Simulation summary

MACE-MPA-0 (machine-learned potential) run on TiV6Mn2 (C2/m, monoclinic) finished: volume = 13.0 Å³/atom
GAM run on SnSi4C2Ge3 (100) (Imm2, orthorhombic), thickness t = 7.0 Å (remark: doubtful: it includes the strain energy of another functional's geometry) finished: surface energy = 0.63 J/m2